Simulation summary

With r2SCAN+rVV10, we obtain for rhombohedral Li4PmHo3Te8 [R-3m] an ab-plane hole mass of 1.1 mₑ and an effective hole mass along the crystallographic c axis of 0.29 mₑ. With GW (G₀W₀@r2SCAN), we obtain for orthorhombic ordered Ga0.2Al0.8P [Imm2] a calculated bandgap of 2.58 eV. Calculations on CrTi3Te8 [R-3m] with r2SCAN+rVV10 yield an average net Bader charge per Cr atom of 0.97 e, an average net Bader charge per Ti atom of 1.49 e and an average net Bader charge per Te atom of -0.68 e. Calculations on tetragonal BaScSn [P4/nmm] with DFT (r2SCAN) yield a g(EF) of 0.21 per eV per atom. Calculations on Hf4TaN4 [I4/m] with DFT (r2SCAN) yield a Drude plasma energy ħΩ_p of 3.71 eV, a √⟨v_F²⟩ of 5.00 ×10⁵ m/s, a ρλ of 19.9 ×10⁻¹⁶ Ω m², a plasma frequency along the direction where it is lowest of 2.90 eV, a largest intraband plasma frequency of 4.05 eV and a figure of merit ρλ along the optimal transport axis of 16.6 ×10⁻¹⁶ Ω m². With DFT (r2SCAN), we obtain for GdInO3 [Pnma] a ratio of bulk to shear moduli (K/G) of 2.59, a longitudinal speed of sound of 5.57 km s⁻¹, a S-wave velocity VS of 2.82 km s⁻¹, a mean acoustic wave velocity of 3.16 km s⁻¹, a TD of 398 K and a minimum lattice thermal conductivity of 1.1 W/mK. Calculations on monoclinic NaCrV2O7 [C2] with r2SCAN+U yield an E_above_hull of 10 meV/atom and a ρ of 3.51 g/cc. Calculations on rhombohedral Ca3VI8 [R-3m] with hybrid DFT (HSE06) yield a calculated lowest direct bandgap of 3.92 eV and a calculated E_gap with SO coupling of 3.89 eV. With DFT (r2SCAN), we obtain for trigonal Zr3TiAs2P2 [P3m1] a (ρλ)_max (worst transport axis) of 48.6 ×10⁻¹⁶ Ω m². With r2SCAN+rVV10, we obtain for SnBiAs2 [R-3m] an imaginary part of the dielectric constant due to interband transitions at 0.5 eV of 15, an imaginary part of the dielectric constant due to interband transitions at 0.75 eV of 86, an imaginary part of the dielectric constant due to interband transitions at 1 eV of 61, an imaginary part of the dielectric constant due to interband transitions at 1.25 eV of 95, an imaginary part of the dielectric constant due to interband transitions at 1.5 eV of 74 and an imaginary part of the dielectric constant due to interband transitions at 2 eV of 34. With DFT (r2SCAN), we obtain for hexagonal Sc4GaGeC2 [P-6m2] a width of the hyperbolic region of 0.56 eV and a mean imaginary part of the interband dielectric function from 800 to 2500 nm of 14. With hybrid DFT (HSE06), we obtain for C7H5O2Cl [P-1] a calculated lowest direct bandgap of 4.20 eV and a calculated E_gap with SO coupling of 4.20 eV.